Q: What does DFT-r2SCAN give for ordered Ba0.5Sr0.5PtGa [P-3m1]?
A: The volume-specific absorption cross-section σ_abs/V of a small sphere in H₂O (400–700 nm) is 28 μm²/μm³ and the volume-specific absorption cross-section σ_abs/V of a small sphere in H₂O (700–1350 nm) is 11 μm²/μm³.